With PBEsol, we obtain for the band of the bend of CH bonded to two C and Hf (mixed with the C-C stretch of CH bonded to two C and Hf; the 2nd highest in wavenumber of 5 such; 2 modes per cell) at the reacting site after the step O-Hf(C5H5)(NMe2)(OH)* + H2O → O-Hf(C5H5)(OH)2* + HNMe2 (earlier: HfCp(NMe2)3 binds at O-H and loses NMe2 as HNMe2, then H2O replaces the grafted group's NMe2 with OH, releasing HNMe2) on α-cristobalite SiO2(101) surface with 4.9 single silanol groups per nm² (slab model with a cell area of 1.6 nm²) (remark: not checked against measurements; the product may have lower forms) an IR intensity per cell with the field normal to the surface of 8.7 km/mol.

Calculations on the band of the symmetric Ga-C stretch of CH3 bonded to Ga (one mode per cell) at the reacting site after the step Ga(CH3)3(g) → Ga(CH3)2* + CH3* (at two bonded surface atoms (bare Si and bare Si)) on otherwise H-saturated Si(110) surface (slab model with a cell area of 1.3 nm²) with PBEsol (remark: not checked against measurements; the product may have lower forms; rough, from few k-points) yield an in-plane IR intensity per cell (x + y) of 6.5 km/mol.

Calculations on the band of the antisymmetric N-C stretch of CH3 bonded to N (mixed with the rock of CH3 bonded to N; one mode per cell) at the reacting site before the step NMe2* → NMe* + CH3* (earlier: NMe2 is adsorbed alone) on uncovered (110) face of molybdenum (slab model with a cell area of 1.1 nm²) with r²SCAN+rVV10 (remark: not checked against measurements) yield an IR intensity per cell with the field normal to the surface of 0.0 km/mol.

With PBEsol, we obtain for the band of the symmetric Si-C stretch of CH3 bonded to Si (one mode per cell) at the reacting site before the step O-SiMe3* + TiCl4 → O-TiCl3* + SiMe3Cl (earlier: SiMe3(NMe2) binds at O-H and loses NMe2 as HNMe2) on hydroxylated α-Al2O3(0001) surface with 15.3 bridging OH groups per nm² (slab model with a cell area of 1.4 nm²) (remark: not checked against measurements) an IR intensity per cell with the field normal to the surface of 5.7 km/mol.

Calculations on the band of the bend of CH bonded to two C and Ir (mixed with the C-C stretch of CH bonded to two C and Ir; the 4th highest in wavenumber of 5 such; 4 modes per cell) at the reacting site after the step RuCp2 → Ru(C5H5)* + C5H5* on uncovered (111) face of iridium (slab model with a cell area of 1.0 nm²) with rev-vdW-DF2 (remark: not checked against measurements; the product may have lower forms) yield an IR intensity per cell with the field normal to the surface of 0.1 km/mol.

Calculations on the band of the bend of OH bonded to Hf and In (the higher in wavenumber of 2 such; one mode per cell) at the reacting site before the step O-HfCl3* + H2O → O-HfCl2(OH)* + HCl (earlier: HfCl4 binds at O-H and loses Cl as HCl) on amorphous InGaZnO4 with a surface OH density of 6.9 nm⁻² (slab model with a cell area of 1.2 nm²) with PBEsol (remark: not checked against measurements; one small patch, and a learned potential made the glass; other bonds also changed, which the equation doesn't show) yield an IR intensity per cell with the field normal to the surface of 14 km/mol.

Calculations on the band of the bend of SH bonded to three Zn (the lower in wavenumber of 2 such; one mode per cell) at the reacting site before the step S-H* + HfCl4 → S-HfCl3* + HCl on ZB ZnS(110) at a coverage of 1 H2S per top-layer Zn (2/3 as H2S*, 1/3 as SH* + H*) (slab model with a cell area of 1.2 nm²) with PBEsol (remark: not checked against measurements) yield an IR intensity per cell with the field normal to the surface of 5.7 km/mol.

With r²SCAN+rVV10, we obtain for the band of the N-Hf stretch of Hf bonded to three Cl and N (mixed with the Ti-N stretch of N bonded to Hf and five Ti; one mode per cell) at the reacting site after the step HfCl4 → HfCl3* + Cl* on bare TiN(100) (1.2 nm² cell) (remark: not checked against measurements; the product may have lower forms) an IR intensity per cell with the field normal to the surface of 0.2 km/mol.

Calculations on the band of the antisymmetric Si-C stretch of CH3 bonded to Si (mixed with the rock of CH3 bonded to Si; 2 modes per cell) at the reacting site after the step Ge-H* + SiMe3(NMe2) → Ge-SiMe3* + HNMe2 on (111) face of germanium with one hydrogen atom chemisorbed on each outermost atom (slab model with a cell area of 1.2 nm²) with PBEsol (remark: not checked against measurements; the product may have lower forms) yield an IR intensity per cell with the field normal to the surface of 0.0 km/mol.

With r²SCAN+rVV10, we obtain for the band of the Hf-O stretch of O bonded to two Hf (mixed with the Hf-O stretch of OH bonded to two Hf; one mode per cell) at the reacting site before the step O-H* + O-HfCl3* → (O)2HfCl2* + HCl (earlier: HfCl4 binds at O-H and loses Cl as HCl) on amorphous HfO2 with 6.7 OH per nm² (1.2 nm² cell) (remark: not checked against measurements; one small patch, and a learned potential made the glass; less sure, as it couples to atoms that were held) an IR intensity per cell with the field normal to the surface of 8.2 km/mol.

Calculations on the band of the bend of CH bonded to two C and Ru (mixed with the bend of CH bonded to two C; the 3rd highest in wavenumber of 6 such; 2 modes per cell) at the reacting site before the step C5H5* + H* → CpH (earlier: CpH dissociates at a bond to H) on uncovered (0001) face of ruthenium (slab model with a cell area of 1.0 nm²) with rev-vdW-DF2 (remark: not checked against measurements) yield an IR intensity per cell with the field normal to the surface of 0.3 km/mol.

Calculations on the band of the Si-O stretch of OH bonded to Si (the lower in wavenumber of 2 such; 8 modes per cell) at the reacting site before the step O-H* + MoO2Cl2 → O-MoO2Cl* + HCl on OH-functionalized 4H-SiC(0001) with one group per top-layer Si atom (slab model with a cell area of 1.0 nm²) with r²SCAN+rVV10 (remark: not checked against measurements; an idealized termination) yield an IR intensity per cell with the field normal to the surface of 1.1 km/mol.

With PBEsol, we obtain for the band of the bend of NH bonded to two Si (mixed with the antisymmetric Si-N stretch of NH bonded to two Si; the higher in wavenumber of 2 such; one mode per cell) at the reacting site before the step N-H* + Hf(NMe2)4 → N-Hf(NMe2)3* + HNMe2 on amorphous Si3N4 surface terminated with 4.3 NH2 and 4.3 NH groups per nm² (slab model with a cell area of 1.2 nm²) (remark: not checked against measurements; one small patch, and a learned potential made the glass; rough, from few k-points) an in-plane IR intensity per cell (x + y) of 720 km/mol.

With r²SCAN+rVV10, we obtain for the band of the Al-N stretch of NH2 bonded to Al and Hf (one mode per cell) at the reacting site before the step N-H* + N-Hf(NH2)3* → (N)2Hf(NH2)2* + NH3 (earlier: HfCl4 binds at N-H and loses Cl as HCl, then NH3 replaces the grafted group's Cl with NH2, releasing HCl (three times)) on AlN(10-10) with NH2 and H coadsorbed one per site on all first-layer Al and N atoms respectively (slab model with a cell area of 0.9 nm²) (remark: not checked against measurements) an IR intensity per cell with the field normal to the surface of 4.4 km/mol.

With PBEsol, we obtain for the band of the C-O stretch of O bonded to C and W (mixed with the antisymmetric deformation of CH3 bonded to C; the higher in wavenumber of 2 such; one mode per cell) at the reacting site after the step Ru(dmbd)(CO)3 → Ru(dmbd)(CO)2* + CO* (dmbd = 2,3-dimethylbutadiene) on uncovered (110) face of tungsten (slab model with a cell area of 1.1 nm²) (remark: not checked against measurements; the product may have lower forms) an IR intensity per cell with the field normal to the surface of 4.5 km/mol.

With PBEsol, we obtain for the band of the antisymmetric C-H stretch of CH3 bonded to N (the lower in wavenumber of 2 such; 6 modes per cell) at the reacting site after the step C-H* + Hf(NMe2)4 → C-Hf(NMe2)3* + HNMe2 on hydrogen-terminated diamond (111) surface with one H on each surface C (slab model with a cell area of 0.9 nm²) (remark: not checked against measurements; the product may have lower forms; rough, from few k-points) an in-plane IR intensity per cell (x + y) of 85 km/mol.

Calculations on the band of the antisymmetric La-O stretch of O bonded to Hf and three La (one mode per cell) at the reacting site after the step O-H* + O-HfCl3* → (O)2HfCl2* + HCl (earlier: HfCl4 binds at O-H and loses Cl as HCl) on hydroxyl-terminated hexagonal La2O3(0001) with a surface OH density of 10.0 nm⁻² (slab model with a cell area of 1.2 nm²) with PBEsol (remark: not checked against measurements; one of several forms of this termination; the product may have lower forms) yield an IR intensity per cell with the field normal to the surface of 0.2 km/mol.

Calculations on the band of the bend of OH bonded to two Ga (mixed with the Ga-O stretch of OH bonded to Ga; the 6th highest in wavenumber of 6 such; 2 modes per cell) on hydroxylated β-Ga2O3(010) bearing 5.8 terminal OH and 5.8 μ-OH per nm² (slab model with a cell area of 1.4 nm²) with r²SCAN+rVV10 (remark: not checked against measurements; noisy force constants) yield an IR intensity per cell with the field normal to the surface of 0.1 km/mol.